DFT results

## NaScP2O7 [C2]
MACE-MPA-0 (machine-learned potential) results
formation energy: -2.78 eV/atom

## SrPdSb (strontium palladium antimonide) [P-6m2, hexagonal], (11-20) surface plane, 11.3 Å thick
optB86b-vdW results
average DOS within approximately ±0.2 eV of the Fermi level: 0.635 states/eV per atom

## Au1 S2 Sc1 Se1 Sn1(010) surface [Cmcm, orthorhombic], 21.0 Å thick
r²SCAN results
valence band maximum below the vacuum level: 4.90 eV

## Pd-Zn-In compound PdZnIn₄ [P4/mmm, tetragonal]
PET-OMat-S (machine-learned potential) results
lowest ω_opt(Γ) (< 0 if imaginary): 64.43 1/cm